Simulation summary

| formula | system | functional | remark | uncorrected E$_{vac}$ relative to N$_2$ at 0 K [eV] |
|---|---|---|---|---|
| a shorted capacitor of wurtzite Al0.67Sc0.33N (0001) between Mo(110) electrodes | 8 cation planes thick, ordered alloy with zigzag chains of the rarer cation, bcc Mo strained to fit the film, abrupt single-domain model, polarized from bottom to top, with one N vacancy in the outermost layer at the bottom interface, one per 83 Å², neutral cell | LDA on r²SCAN+rVV10 geometries | not checked against measurements | 2.64 |